{"compound": "surface reaction CC(O)CO_ads → CCO_ads + CO_ads over Ir(100)", "method": "harmonic transition-state theory on RPBE//rev-vdW-DF2", "decadic logarithm of the forward rate coefficient in s⁻¹ at 200 °C": 12.0, "decadic logarithm of the forward rate coefficient in s⁻¹ at 300 °C": 12.3, "decadic logarithm of the forward rate coefficient in s⁻¹ at 400 °C": 12.4, "log10 of the reverse rate coefficient in s⁻¹ per surface site at 300 °C, for unit coverages of the reacting species": -3.2}
{"compound": "one additional O atom incorporated in an amorphous Ti42Si8N50 matrix", "system": "averaged over models, preferred site half filled, in equilibrium with ³O2 as an ideal gas", "method": "PBEsol on rescaled r2SCAN geometries", "remark": "not checked against measurements; the glass itself settled at a site, which makes this unsure; a most stable site has a host atom moved to another place, and a lower one may have been missed; a learned potential made the glass", "log₁₀ P (gas pressure P in bar) at 25 °C": -152.6, "log₁₀ P (gas pressure P in bar) at 100 °C": -120.0, "log₁₀ P (gas pressure P in bar) at 400 °C": -62.4}